DFT results

Compound & Symmetry & observed & Theory & Result \\
\hline
Ge1 N1 Nb2 & P6$_3$/mmc, hexagonal & - & r²SCAN & density 8.01 g/cm³; cohesive energy 6.13 eV/atom; states at Fermi level 0.501 per eV per atom \\
Ge3 Nb2 Zr3 & P6$_3$/mcm, hexagonal & - & r2SCAN+rVV10 & density 7.62 g/cm³; energy above competing phases 18 meV/atom; cohesive energy 6.29 eV/atom; states at Fermi level 0.56 per eV per atom \\
Cd4ZnS5 & I-4m2 & - & r2SCAN+rVV10 & density 4.71 g/cm³; energy above competing phases 14 meV/atom; cohesive energy 3.05 eV/atom \\
KCuSn3 & I4mm & - & r²SCAN & density 5.80 g/cm³; energy above competing phases 24 meV/atom; cohesive energy 3.02 eV/atom; states at Fermi level 0.33 per eV per atom \\
Ba7 O32 Sc1 W8 & I$\bar{4}$, tetragonal & - & B3LYP & density 6.12 g/cm³; energy above competing phases 71 meV/atom \\
Hf1 Ru1 Si1 & Ima2, orthorhombic & - & r²SCAN & density 11.00 g/cm³; energy above competing phases -105 meV/atom; cohesive energy 6.77 eV/atom; states at Fermi level 0.32 per eV per atom \\
Bi2 O1 Sr3 & Cmcm, orthorhombic & - & r2SCAN+rVV10 & density 6.32 g/cm³; energy above competing phases 42 meV/atom; cohesive energy 3.96 eV/atom; states at Fermi level 0.15 per eV per atom \\
Sc2CuGa3 & Pmm2 & - & r²SCAN & density 5.90 g/cm³; energy above competing phases 31 meV/atom; cohesive energy 4.01 eV/atom; states at Fermi level 0.58 per eV per atom \\
Ga2 Mn2 S5 & P$\bar{3}$m1, trigonal & density = 3.73 g/cm³ (trigonal) & r2SCAN+rVV10 & density 3.83 g/cm³; energy above competing phases 14 meV/atom; cohesive energy 4.08 eV/atom \\
Li8BiMg48Sc7O64 & I4/mmm & - & r²SCAN & density 3.79 g/cm³; energy above competing phases 38 meV/atom; cohesive energy 5.36 eV/atom \\
Mg4VO5 & I4/m & - & r2SCAN+U+rVV10 & density 4.02 g/cm³; energy above competing phases 11 meV/atom \\
Cs2LiTbCl6 & Fm-3m & - & r2SCAN+rVV10 & density 3.80 g/cm³; energy above competing phases -27 meV/atom \\